Calculated properties

* the reaction Ru(cod)(CO)3* → Ru(CO)3* + cod* on Ru(0001) precovered with 1.3 cod per nm², 1.59 nm² cell, cod: 1,5-cyclooctadiene: harmonic transition-state theory on rev-vdW-DF2 (remark: this method missed its lab check on clean surfaces' barriers; only an estimate, as no saddle converged; may be too fast, as any rise to the separated fragments isn't counted) log10 of the probability of reaction per impinging gas molecule at 300 °C, provided the layer does not block it 0.0
* Si₃H₈* → SiH₃SiH₂* + SiH₃* on Cl-precovered (8.5 nm⁻²) Co/Si-terminated CoSi(100), in-plane cell area 1.17 nm²: harmonic transition-state theory on rev-vdW-DF2 (remark: this method missed its lab check on clean surfaces' barriers; the surface itself rearranges; no saddle, and the path may rise further) log10 of the probability of reaction per impinging gas molecule at 300 °C, provided the layer does not block it -22.8
* the reaction SiHCl3* → SiCl3* + H* on Ni/Si-terminated NiSi(111) precovered with 1.9 (EtCp) per nm², 1.54 nm² cell: harmonic transition-state theory on rev-vdW-DF2 (remark: this method missed its lab check on clean surfaces' barriers; any barrier to entering the layer is left out; the saddle is mainly another motion than the bond's breaking; may be too fast, as any rise to the separated fragments isn't counted) log10 of the probability of reaction per impinging gas molecule at 300 °C, provided the layer does not block it -2.1
* Rh(CH₂CHCH₂)(CO)₂* → Rh(CO)₂* + CH₂CHCH₂* on NH-precovered Rh(111) (6.0 NH/nm²), in-plane cell area 1.01 nm²: harmonic transition-state theory on RPBE//rev-vdW-DF2 (remark: the barrier may be too high, as the path starts above the reactants' lowest state; the layer rearranges into a higher form than its reference, and a lower one may exist; DFT didn't follow the whole path; may be too fast, as any rise to the separated fragments isn't counted) log10 of the probability of reaction per impinging gas molecule at 300 °C, provided the layer does not block it -17.8